Computed values

PW6B95-D3(BJ)//ωB97X-D3(BJ) predicts that the gas-phase abstraction Pt(CH3)3Cp + NH2 → Pt(CH2)(CH3)2Cp + NH3 (remark: the same calculation in ωB97M-V missed its lab check on transition metals' reaction enthalpies) has a Δ_rH(298 K) of -30.3 kJ mol⁻¹.
PBEsol predicts that the aluminum impurity atom on the (111) facet of Co (Fm-3m) (substitutional Al in the topmost Co layer at the base of a close-packed step (type B, triangular microfacet), Al–Al spacing 7.3 Å along the step, unreconstructed vicinal (332) with 11.3 Å terraces) has a height relative to the unrelaxed step edge of -1.94 Å, a Δx from the unrelaxed step edge (+x towards the lower terrace) of 0.78 Å and a nearest Al–Co separation of 2.45 Å.
HSE06 predicts that the S_{O}–Sn_{Si} pair in low quartz (O2Si) (most favourable atomic arrangement for each defect charge) (remark: the supercell may bias an open shell's anisotropy; not checked against measurements) has a formation energy shift per percent of tensile biaxial (001) strain, q = -1, at E_F = E_V of -181 meV/%, a strain derivative of the defect formation energy for uniaxial stress along [100] (tensile strain positive), charge state -1, E_F at the VBM, minimum over defect orientations of -114 meV/% and a max. dE_f/dε over orientations (uniaxial stress ∥ [100], tensile ε > 0, q = -1, E_F = E_VBM) of -45 meV/%.
HSE06 gives the Si_{Al}–V_{N} pair in AlN (charge +1, spin 1/2, about Cs symmetry, nucleus: Al with 3 N at 1.88 to 1.90 Å, 3.19 Å from the atom with the most spin, mean of 2 alike) (remark: the isotropic part lacks core polarization) a smallest-magnitude principal value of the ²⁷Al hyperfine tensor of 77.4 MHz, an intermediate-magnitude principal value of the ²⁷Al hyperfine tensor of 79.8 MHz and a principal ²⁷Al hyperfine coupling of largest magnitude of 102 MHz.
rev-vdW-DF2 on r2SCAN+rVV10 geometries predicts that one Kr atom in amorphous carbon-doped silicon oxide (SiCOH) with a methyl/Si molar ratio of unity (represented by Si22C22O33H66) (most stable site in a single supercell, center 2.09 Å from the nearest unperturbed host atom, shortest guest–host distance d(Kr–H) = 2.81 Å) (remark: not checked against measurements; the glass is a bond-switching model) has a gas insertion energy E_ins (w.r.t. the free gas, negative for binding) of -0.14 eV.
HSE06 gives the Ga_{Si}–Sc_{Si} pair in 4H-CSi (most favourable atomic arrangement for each defect charge) (remark: the pair may not be bound; not checked against measurements) a formation energy relative to the unstrained crystal at -1.5% hydrostatic volume strain, charge -2, Fermi energy at the valence band edge of 323 meV, a formation energy relative to the unstrained crystal at +1.5% hydrostatic volume strain, charge -2, Fermi energy at the valence band edge of -318 meV, a change in defect formation energy at -2% biaxial strain in the (001) plane for charge state -2, with the Fermi level at the VBM of 716 meV, a change in defect formation energy at +2% biaxial strain in the (001) plane for charge state -2, with the Fermi level at the VBM of -1075 meV, a strain-induced shift in formation energy for the lowest-energy defect orientation, uniaxial stress along [100], -1% strain, q = -2, E_F = E_VBM of 34 meV and a strain-induced shift in formation energy for the lowest-energy defect orientation, uniaxial stress along [100], +1% strain, q = -2, E_F = E_VBM of -255 meV.
ωB97M-V/SMD//B3LYP-D4 predicts that In–O bond cleavage by HCl in the indium silicate cluster model In(OH)2(H2O)-OSi(OH)3 in aqueous solution (3 additional explicit water molecules, 1 M preassociated etchant, incoming ligand binds to the metal first) (remark: this method missed its lab check; includes the metal's uptake of water; the metal may hold too few waters; forms with a further bridge, which can be much lower, were left out) has a G(reactant complex) − G(separated reactants) at 25 °C of -81.0 kJ mol⁻¹, a relative Gibbs energy of TS1 (In-Cl formation, 25 °C, separated reactants taken as zero) of -63.3 kJ mol⁻¹, a relative Gibbs energy of intermediate 1 (bond intact, new group other than H2O on the metal center, 25 °C, separated reactants = 0) of -93.1 kJ mol⁻¹, a Gibbs energy ΔG at 25 °C of transition state 2 (2 hydrogen transfers) referenced to infinitely separated reactants of -65.1 kJ mol⁻¹, a relative Gibbs energy ΔG of INT2 (bond uncleaved, incoming non-water group bound to the metal, 25 °C, separated reactants as zero) of -78.0 kJ mol⁻¹ and a relative Gibbs energy of TS3 (In-O scission, 25 °C, separated reactants = 0) of -61.6 kJ mol⁻¹.
HSE06 on r2SCAN+rVV10 geometries gives La-doped antipolar orthorhombic Pbca HfO2 with 6.25% La on the cation sites and 1.56% charge-compensating O vacancies on the O sites (in-plane lattice fixed to the polar phase's (111) plane at -1% biaxial strain, most stable orientation of this phase, one Hf30La2O63 special quasirandom structure) (remark: not checked against measurements) a ΔE relative to the polar Pca2_1 film of -3.8 meV per formula unit.
DD-PBE0 on HSE06 geometries gives the As_{N}–Cd_{Ga} pair in GaN (charge 0, spin 1/2, about Cs symmetry, nucleus: Ga with 4 N at 1.93 to 1.95 Å, 4.93 Å from the atom with the most spin, mean of 2 alike) (remark: the isotropic part lacks core polarization) a Fermi contact term for ⁶⁹Ga of 15.0 MHz and an axial hyperfine coupling constant b of ⁶⁹Ga (with A∥ = a + 2b) of 2.41 MHz.
r²SCAN predicts that a free-standing 0.65 nm diameter [111] nanowire of TaN (Fm-3m) (24 atoms per repeat, as Ta12N12) (remark: partly reconstructed from the ideal cut; magnetic here, unlike the bulk, perhaps spuriously) has an average bond length change upon relaxation from the ideal cut of 3.5 % and a largest center-to-center distance between atoms across the nanowire of 5.8 Å.
HSE06 predicts that Si on Al's site next to a vacancy of As in zinc-blende AlAs (F-43m) (in its lowest form at each charge) (remark: the pair may not be bound; it may have changed its form; not checked against measurements) has a strain-induced change in formation energy of the defect in charge state +2 with the Fermi level at the valence band maximum, most favourable orientation, (001) biaxial strain of -2% of 78 meV.
PBEsol predicts that Rh_{Pt} in Pt (remark: this method missed its lab check) has a principal value of the isotropic elastic dipole tensor, P (positive = expansive) of -2.7 eV.
r²SCAN predicts that the C_{O}–Sr_{Hf} pair in ferroelectric orthorhombic HfO2 (defect charge +1, O site with CN = 3, C1 point symmetry) has an average distance between the defect C atom and 2 neighboring O atoms of 1.401 Å and a total spin magnetic moment of 1 μB.
r2SCAN on r2SCAN+rVV10 geometries gives one Kr atom in glassy MgAl2O4 (at one cell's bottleneck, in a ring of 4 Al, 1 Mg and 5 O atoms, centred 1.98 Å from the nearest atom of the undisturbed glass, closest contact Kr to O 2.49 Å) (remark: not checked against measurements; a learned potential made the glass; bonds of the glass change; a lower path may be missing) an activation energy for permeation, from the gas phase to the top of the easiest path through the glass of 7.35 eV and an overall diffusion barrier along the optimal minimum-energy path (MEP) through the glass, referenced to the lowest-energy site of 4.26 eV.
rev-vdW-DF2 predicts that the reaction Zr(N(CH3)2)3(Cp)* + H* → Zr(N(CH3)2)2(Cp)* + HN(CH3)2* on Al-terminated D023-ZrAl3(110) (remark: this method missed its lab check; the saddle is only one stage's, and another may be higher; DFT didn't follow the whole path) has a reaction barrier referenced to the separately adsorbed reactants of 1.10 eV.
HSE06 gives oxygen vacancy with incorporated chlorine near the interface between amorphous Al2O3 and the amorphous SiO2 beneath it (d_int = 0.6 Å (in a-Al2O3, from interface #1)) (remark: one site in one model; a lower structure may be missing; not checked against measurements) a Cl binding energy with E_F at the valence band edge of a-Al2O3 (free-atom reference, positive = bound) of 0.87 eV.
LAK ΔSCF on r2SCAN geometries predicts that an O atom (bonded to 4 Hf at 2.15 to 2.33 Å; 2.4 Å from the defect's centre; 4.1 Å into the monoclinic HfO2(010) from the electrode's outer plane) at H on O's site (1.8 Å into the monoclinic HfO2(010) from the electrode's outer plane) in a stack of monoclinic HfO2(010) between Mo(110) electrodes with 5.6 more O per nm² (remark: atoms' shifts narrowly missed their lab check; one small model of the interface; the shift's zero is unsure by a few tenths of an eV) has an O 1s core-level shift relative to the mean binding energy 3 to 5.5 Å from the metal in defect-free monoclinic HfO2(010) of 0.28 eV.
ωB97M-V//r2SCAN+rVV10 predicts that the etch reaction NiF2(s) + 2 pyridine(g) → NiF2(py)2(g) (py = pyridine) of bulk NiF2 crystal (P42/mnm) (remark: only r2SCAN+rVV10 has a lab check's verdict; a structure isn't fully relaxed; another spin state is close in energy) has a ΔE_rxn per atom removed (overall reaction) of 0.90 eV.
r²SCAN gives an In atom (bonded to 4 O and 1 H; to 6 O without the defect; 1.77 Å from the defect) at an O vacancy holding one H (charge -1; as H on metal; the missing O was bonded to 1 In, 1 Ga and 2 Zn; nearest metals Zn at 1.3 Å, Ga at 1.9 Å, Zn at 1.9 Å, In at 2.6 Å and Ga at 3.2 Å) in amorphous InGaZnO4 (cooled at 3 K/ps) (remark: such values missed their lab check, which had only other elements; a learned potential made the glass; it may ionize in a larger cell; metals trap two of the electrons, and in HSE06 such forms are almost never as stable as charge +1) a ¹¹⁵In NMR quadrupolar coupling parameter C_Q of -393 MHz and an asymmetry η_Q of the quadrupole coupling tensor of 0.54.
r2SCAN+rVV10 gives one NH3 molecule on free-standing monolayer 1H-MoS2 with a vacancy of one Mo and all its six S neighbours (at the transition state for passing through) (remark: the gas bonds to the opening on its way, and may stay there; the molecule can also react with the sheet) a harmonic vibrational wavenumber ν̃ of the guest, 7th highest mode, host atoms frozen of 541 1/cm, a harmonic vibrational wavenumber ν̃ of the guest, 8th highest mode, host atoms frozen of 521 1/cm, a harmonic vibrational wavenumber ν̃ of the guest, 9th highest mode, host atoms frozen of 310 1/cm, a harmonic vibrational wavenumber ν̃ of the guest, 10th highest mode, host atoms frozen of 213 1/cm, a harmonic vibrational wavenumber ν̃ of the guest, 11th highest mode, host atoms frozen of 116 1/cm and an imaginary frequency ν_i of the reaction-coordinate mode (fixed membrane) of 177 1/cm.
HSE06 on r2SCAN geometries predicts that an In atom (bonded to 5 O; 3.90 Å from the defect) at an O vacancy holding two H (charge 0; as one H on metal and a hydroxyl; the missing O was bonded to 2 In and 1 Ga; nearest metals Ga at 1.9 Å, In at 2.3 Å, In at 2.5 Å, Zn at 3.2 Å and Zn at 3.8 Å) in amorphous indium gallium zinc oxide with an atomic ratio of In:Ga:Zn = 5:1:6 (remark: such values missed their lab check, which had only other elements; a learned potential made the glass; it may ionize in a larger cell; the sign means little, as η is near 1) has a ¹¹⁵In NMR quadrupolar coupling parameter C_Q of -426 MHz.
HSE06 gives interstitial oxygen near the interfaces of a HfO2/SiO2 bilayer dielectric on Si(110) (0.7 Å into the amorphous SiO2 from interface 1, the upper (110) face of Si against SiO2, bonded to 2 Si at charge 0, bonded to 2 Si at charge -2, Fermi level at the VBM of Si, against O2 molecules) (remark: one site in one model; its rebonding leaves an atom further out short of a bond; its depth differs with its charge; not checked against measurements) a formation energy for a defect charge of -1 of 0.11 eV and a formation energy for a defect charge of -2 of 1.20 eV.
RPBE predicts that a Si dangling bond (backed by three Si, a centre of the Pb family) near the interface of SiO2 on Si(110) (0.9 Å into the Si from interface 1, total charge 0, reaction: Si• + H2S → Si-SH + H) (remark: one path at one site in one model; the bonds that change differ from those named; the released atom ends up bonded, not free; the products have a lower arrangement; not checked against measurements) has a ΔE_FS vs. DB⁰ + H2S(g) of 1.27 eV.
rev-vdW-DF2 predicts that hydrogen loss from adsorbed SiHI3 (SiHI3* → SiI3* + H*) on the Mo/Si-terminated (110) slab of tetragonal MoSi2 (remark: this method missed its lab check; it probably has a faster way to split) has a forward activation barrier from the adsorbed reactant of 0.55 eV and an E_a,app (from the gas-phase reactant) of -2.53 eV.